With DFT (PBE), we obtain for orthorhombic C₃Ta₂Zr(010) (Pmmn, no. 59) (film thickness 4.6 Å) a near-Fermi-level density of states (DOS, window half-width ≈ 0.2 eV) of 0.349 states/eV per atom.
Calculations on a sheet of monoclinic PtS₂Se₂Sn (P2/m, no. 10) (2-layer slab) with PBE+D3(BJ) yield an electron effective mass m* of 1.21 m_e.
Calculations on the neutral nitrogen vacancy (V_N) (site 2 of 2) in delta-molybdenum mononitride (P6₃mc, no. 186) (nitrogen-rich, 32 atoms/cell) with MACE-MPA-0 (machine-learned potential) (remark: doubtful) yield an energy of formation of 1.30 eV.
Calculations on a sheet of MoS₂Se₂W (+2.25% in-plane biaxial strain) with r2SCAN meta-GGA yield a calculated width of the largest electronic gap close to EF of 1.488 eV and a calculated energy gap between occupied and unoccupied states of 1.488 eV.
Calculations on the (001) surface of B33 ZrNi (Cmcm) (8.1 Å film) with DFT (PBE) yield a surface energy γ of 1.86 J/m^2.
Calculations on a sheet of monoclinic Cl₂I₂MnPb (P2/m, no. 10) (2-layer slab) with PBE+D3(BJ) yield an energy of cleavage of 0.22 J/m^2.
Calculations on monoclinic PdSi₆Sr₂Zn (Cm, no. 8) with DFT (PBE) yield an a of 10.87 Å, a lattice parameter b of 4.412 Å, a cell parameter along the c axis of 8.726 Å, a density ρ of 4.460 g/cm3, a ⟨dNN⟩ of 2.634 Å and a conventional-cell β of 113.4 degrees.
Calculations on neutral hydrogen in an interstitial position (Hᵢ) in rhombohedral As₅Bi₃ (R3m, no. 160) (supercell size: 32 atoms) with DFT (PBE) yield a largest displacement of a host atom of 0.455 Å.